When AgGe4As3 (space group P-43m, no. 215) is calculated with r2SCAN meta-GGA, the formation enthalpy is 0.17 eV per atom.

When Ti3NbAs5 (space group C2/m) is calculated with r2SCAN+rVV10, the formation enthalpy is -0.82 eV per atom.

We ran r2SCAN meta-GGA on NbMo3Fe4Si3P (space group Pm, no. 6) and found that its formation enthalpy is -0.41 eV per atom.

When ScTi2Se6 (space group C2/m) is calculated with r2SCAN+rVV10, the formation enthalpy is -1.36 eV per atom.

When Ta2MoN5 (space group Pnn2) is calculated with r2SCAN meta-GGA, the formation enthalpy is -0.93 eV per atom.

When Ti2CO2 (space group C2/c, no. 15) is calculated with r2SCAN+rVV10, the formation enthalpy is -2.16 eV per atom.

When Cu5FeSc4Al2O13 (space group P-6m2, no. 187) is calculated with r2SCAN+U, the formation enthalpy is -2.52 eV per atom.

We ran r2SCAN meta-GGA on Nb4Mn2Ge (space group Cmmm, no. 65) and found that its formation enthalpy is -0.22 eV per atom.

We ran r2SCAN+rVV10 on Ni12OsTa7Te12 (space group P2/m, no. 10) and found that its formation enthalpy is -0.37 eV per atom.

We ran r2SCAN+rVV10 on Ti2SeS2 (space group P-1) and found that its formation enthalpy is -1.58 eV per atom.

We ran r2SCAN meta-GGA on TmCrGe (space group Imma, no. 74) and found that its formation enthalpy is -0.58 eV per atom.

We ran r2SCAN meta-GGA on GaAs3Se2 (space group Pm, no. 6) and found that its formation enthalpy is -0.07 eV per atom.

When Fe8CoP (space group P63/mmc) is calculated with r2SCAN meta-GGA, the formation enthalpy is -0.05 eV per atom.

When Ag2CuAsS4 (space group I-42m, no. 121) is calculated with r2SCAN+rVV10, the formation enthalpy is -0.15 eV per atom.

When MgZn2O2(CO3) (space group Cm, no. 8) (without spin polarization) is calculated with r2SCAN+rVV10, the formation enthalpy is -1.86 eV per atom.

When CuAuGe (space group Cmcm, no. 63) is calculated with r2SCAN meta-GGA, the formation enthalpy is 0.14 eV per atom.

We ran r2SCAN+rVV10 on Ga2GeTe4 (space group P212121, no. 19) and found that its formation enthalpy is -0.18 eV per atom.

We ran r2SCAN meta-GGA on Ca3La2As4 (space group Pnma, no. 62) (without spin polarization) and found that its formation enthalpy is -1.48 eV per atom.

When SnIrTeSe6 (space group P2/m, no. 10) is calculated with r2SCAN+rVV10, the formation enthalpy is -0.26 eV per atom.

When NbCoB (space group P-62m) is calculated with r2SCAN meta-GGA, the formation enthalpy is -0.56 eV per atom.

We ran r2SCAN meta-GGA on Cu20Zn3Be7O40 (space group P3m1) and found that its formation enthalpy is -1.12 eV per atom.

We ran r2SCAN meta-GGA on Be4SiO3N2 (space group Cmc21, no. 36) and found that its formation enthalpy is -2.31 eV per atom.

When NiZrWN4 (space group Pnma, no. 62) is calculated with r2SCAN meta-GGA, the formation enthalpy is -0.71 eV per atom.

We ran r2SCAN meta-GGA on SrAg5Bi3 (space group P1, no. 1) and found that its formation enthalpy is -0.21 eV per atom.